DFT results

According to transition-state theory on RPBE//r2SCAN+rVV10, the reaction SiCl3* → SiCl2* + Cl* (decomposition of an adsorbed fragment; the group's Cl moves to a surface Si atom that is two bonds from its site, and its Si atom bonds to a surface Si atom that is bonded to its site) at two neighbouring rebonded atoms at a step's foot (Si-SiCl3 and Si-Cl) on otherwise uncovered (2×1) Si(001) with SB steps in the rebonded configuration (periodic surface cell, 4.73 nm²) (remark: r2SCAN+rVV10 missed its lab check on barriers; a bare dimer is flat rather than buckled in some state; its electronic state is in doubt; the steps were kept buckled, though a level form with spins is lower in some methods) has a log10 of the rate constant of crossing the barrier in s⁻¹ (400 °C) of 8.2, a log10 of the rate constant of crossing the barrier in s⁻¹ (600 °C) of 9.4, a log10 of the rate constant of crossing the barrier in s⁻¹ (800 °C) of 10.1 and a log10 of the rate constant of crossing the barrier in s⁻¹ (1000 °C) of 10.6.

According to transition-state theory on rev-vdW-DF2//r2SCAN+rVV10, the reaction O-H* + O-SiHMe(OEt)* → (O)2SiHMe* + EtOH (later ligand exchange; following O-H* + SiHMe(OEt)2 → O-SiHMe(OEt)* + EtOH; the grafted Si is bonded to one O of the surface) on amorphous SiO₂ with a surface OH density of 4.1 nm⁻² (slab area 1.45 nm² per cell) (remark: r2SCAN+rVV10 missed its lab check on barriers; one patch of a glass that a learned potential made; the reference surface relaxed to a lower form) has a log10 of the rate constant of crossing the barrier in s⁻¹ (100 °C) of -4.7, a log10 of the rate constant of crossing the barrier in s⁻¹ (200 °C) of -1.2, a log10 of the rate constant of crossing the barrier in s⁻¹ (300 °C) of 1.0 and a log10 of the rate constant of crossing the barrier in s⁻¹ (400 °C) of 2.6.

At the transition-state theory on RPBE//r2SCAN+rVV10 level, the reaction PH* → P* + H* (decomposition of an adsorbed fragment; the group's H moves to a surface Ge atom that is two bonds from its site) bridging the two atoms of one dimer (Ge and Ge) on otherwise clean Ge(001)-(2×1) surface (periodic surface cell, 2.56 nm²) (remark: r2SCAN+rVV10 missed its lab check on barriers; other bonds change too; the surface rearranged as it relaxed) shows a log10 of the rate constant of crossing the barrier in s⁻¹ (300 °C) of 4.2, a log10 of the rate constant of crossing the barrier in s⁻¹ (400 °C) of 5.5 and a log10 of the rate constant of crossing the barrier in s⁻¹ (500 °C) of 6.5.

At the transition-state theory on r2SCAN+rVV10 level, the reaction N-AlEt2* + NH3 + NH3 → N-AlEt(NH2)* + C2H6 + NH3 (co-reactant's ligand exchange; following N-H* + AlEt3 → N-AlEt2* + C2H6; the grafted Al is bonded to one N and two NH2 of the surface) on β-Si₃N₄(0001) terminated with 6.0 NH₂ and 6.0 NH groups per nm² (slab area 1.50 nm² per cell) (remark: this method missed its lab check on barriers; other bonds change too) shows a log10 of the rate constant of crossing the barrier in s⁻¹ (from the adsorbed state, 100 °C) of -3.2, a log10 of the rate constant of crossing the barrier in s⁻¹ (from the adsorbed state, 200 °C) of 0.1, a log10 of the rate constant of crossing the barrier in s⁻¹ (from the adsorbed state, 300 °C) of 2.2 and a log10 of the rate constant of crossing the barrier in s⁻¹ (from the adsorbed state, 400 °C) of 3.7.

At the transition-state theory on RPBE//r2SCAN+rVV10 level, the reaction O-H* + O-Sn(OH)3* → (O)2Sn(OH)2* + H2O (condensation; following O-H* + SnCl4 → O-SnCl3* + HCl and then O-SnCl3* + H2O → O-SnCl2(OH)* + HCl and then O-SnCl2(OH)* + H2O → O-SnCl(OH)2* + HCl and then O-SnCl(OH)2* + H2O → O-Sn(OH)3* + HCl; the grafted Sn is bonded to one O and two OH of the surface) on α-Al₂O₃(0001) hydroxylated to 15.3 bridging OH/nm² (slab area 1.37 nm² per cell) (remark: not checked against measurements; a higher saddle may lie on the way; the products lie above the transition state) shows a log10 of the rate constant of crossing the barrier in s⁻¹ (100 °C) of 5.4, a log10 of the rate constant of crossing the barrier in s⁻¹ (200 °C) of 6.8, a log10 of the rate constant of crossing the barrier in s⁻¹ (300 °C) of 7.8 and a log10 of the rate constant of crossing the barrier in s⁻¹ (400 °C) of 8.4.

At the transition-state theory on rev-vdW-DF2//r2SCAN+rVV10 level, the etch step (*Ge)SiH3 + *Ge-H → *Ge + *Ge + SiH4(g) (SiH4 leaving, with a neighbour's H; once the site has reacted with 2 H2) on (100) surface of Si₀.₅Ge₀.₅ in the 2×1 reconstruction with one H at each end of every dimer (Si site with initial Si-H bond lengths of 1.48, 1.48 and 1.49 Å and Si-Ge of 2.39 Å, cleavage of the 2.39 Å bond, 1.22 nm² surface cell) (remark: r2SCAN+rVV10 missed its lab check on barriers; one random arrangement of the alloy) shows a log10 of the rate constant of crossing the barrier in s⁻¹ (25 °C) of -6.6, a log10 of the rate constant of crossing the barrier in s⁻¹ (250 °C) of 2.2 and a log10 of the rate constant of crossing the barrier in s⁻¹ (600 °C) of 7.0.